Simulation summary

An O atom (bonded to 2 Ga and 2 Zn at 1.91 to 2.19 Å) in InGaZnO4 quenched into the amorphous state at 3 K ps⁻¹ (sample 3, generated by quenching, no defect introduced) was studied in HSE06 on r2SCAN geometries (remark: such values missed their lab check; a learned potential made the glass), where its ¹⁷O QCC (C_Q) equals -3.37 MHz.